Computed values

When a 2D slab of trigonal ordered GaSe0.5S0.5 (No. 164) (N = 4 layers) is calculated with DFT-LDA, the VBM depth below vacuum is 5.78 eV.
We ran r²SCAN on cubic plumbous fluoride(111) surface (No. 225) (d_slab = 10.2 Å) and found that its VBM depth below vacuum is 6.78 eV.
We ran r2SCAN+rVV10 on rhombohedral GaAl3AsSb3(11-20) surface (No. 160) (d_slab = 10.8 Å) and found that its VBM depth below vacuum is 5.09 eV.
When orthorhombic ordered GaAs0.8Sb0.2(010) surface (No. 44) (d_slab = 10.2 Å) is calculated with GGA-PBE, the VBM depth below vacuum is 4.53 eV.
We ran HSE on a sheet of Hf4Se5S3 and found that its VBM depth below vacuum is 6.11 eV.
When a 2D slab of rhombohedral zirconium chloronitride (No. 166) (1-layer-thick film) is calculated with r2SCAN+rVV10, the VBM depth below vacuum is 6.93 eV.
We ran r2SCAN+D3(BJ) on a 2D slab of monoclinic ordered SnS1.5Se0.5 (No. 12) (1-layer-thick film) and found that its VBM depth below vacuum is 6.50 eV.
When a sheet of Mg2SnBr6 (C2/m) (2 layers) is calculated with HSE06@PBE, the VBM depth below vacuum is 6.78 eV.